Computed values

r2SCAN run on cubic YNiPdIn (F-43m, No. 216) finished: plasma energy ħω_p = 5.49 eV, RMS Fermi velocity = 6.14 ×10⁵ m/s, electrical resistivity times electron MFP = 10.3 ×10⁻¹⁶ Ω m²
r2SCAN+rVV10 shifted to the HSE06 gap run on rhombohedral Rb4Sm3PuS8 (R-3m, No. 166) (remark: 4f levels left out) finished: calculated onset–gap separation (E_onset − E_gap) = 0.30 eV, photon energy at which the direct absorption coefficient reaches 10 μm⁻¹ = 4.40 eV, α at 589 nm (direct transitions only) = 0.00 per μm, photovoltaic efficiency limit of a 0.5 μm film from direct optical transitions = 8.7 %
r2SCAN+rVV10 run on sulphotsumoite (Bi3Te2S) finished: average Bader volume of Bi = 29.3 Å3, average Bader volume of Te = 38.0 Å3, average Bader volume of S = 30.2 Å3
HSE06 run on orthorhombic iridium tetrafluoride (IrF4) (Fdd2, No. 43) finished: smallest eigenvalue of the electron effective-mass tensor = 3.2 mₑ, largest eigenvalue of the electron effective-mass tensor = 6.1 mₑ, electron effective mass for density of states calculations = 2.3 mₑ, NC (300 K) = 8.7e+19 cm^-3, hole effective mass = 15 mₑ, mh* in the lightest direction = 9.4 mₑ
r2SCAN run on Eu4Mg3H14 (P-62m) finished: band-gap shift per unit pressure = -13.3 meV/GPa, calculated band gap volume deformation potential = 0.62 eV, calculated direct-gap volume deformation potential aV = 0.85 eV, normalized volume derivative of the magnetic moment, (V/M)(dM/dV) = 0.01, bulk modulus (K) = 47.0 GPa
r2SCAN run on rhombohedral VFe11Si4 (R-3m, No. 166) finished: magnetic moment per atom = 0.00 Bohr magnetons per atom
r2SCAN+U run on monoclinic nickel(II) tungstate (NiWO4) (C2/m, No. 12) finished: absolute local spin moment on Ni including SOC = 1.70 Bohr magnetons, total ms (with SOC) = 2.00 μB per formula unit
r2SCAN run on tetragonal RbK2AsO4 (I-42m, No. 121) finished: formation energy per atom = -1.84 eV/atom
r2SCAN run on cubic Ca4IrGa12 (Im-3m, No. 229) finished: bulk modulus B0 = 67 GPa
r2SCAN run on orthorhombic TiPd2Pt5 (Pbam, No. 55) finished: ratio of absorption cross-section to particle volume for a small sphere suspended in water at wavelengths of 400 to 700 nm = 9.5 μm²/μm³, ratio of absorption cross-section to particle volume for a small sphere suspended in water at wavelengths of 700 to 1350 nm = 2.4 μm²/μm³
r2SCAN+rVV10 run on RbSi3As3 (Pbam) finished: calculated band gap = 1.59 eV
r2SCAN run on LaVSi (P4/nmm) finished: R at λ = 450 nm = 47 %, R at λ = 550 nm = 45 %, R at λ = 633 nm = 50 %, R at λ = 650 nm = 51 %
r2SCAN run on orthorhombic Zr3CoCu2 (Cmmm, No. 65) (remark: metallic, and in good metals electrons carry most of the heat) finished: Pugh's ratio B/G = 2.69, longitudinal wave speed cL = 5.01 km s⁻¹, transverse wave speed cT = 2.49 km s⁻¹, average sound speed v_avg = 2.80 km s⁻¹, Debye characteristic temperature = 323 K, minimum lattice thermal conductivity = 0.84 W m-1 K-1
HSE06 run on triclinic TlPuGe2Br8 (P-1, No. 2) finished: calculated direct gap Eg^dir = 2.78 eV
r2SCAN run on rhombohedral Hf3Fe8In (R3m, No. 160) finished: 5p orbital population per In atom (occupied states) = 2.7, occupied In 5p band centre relative to EF = -3.44 eV
r2SCAN+U run on monoclinic Sr2MnWO6 (C2/m, No. 12) finished: E_hull = 0.0 meV per atom, mass per unit volume = 6.53 g/cm³; vs observed: Sr2MnWO6 (cubic, (NH4)3FeF6 type, Fm-3m): density 6.59 g/cm³ (calculated from lattice constant)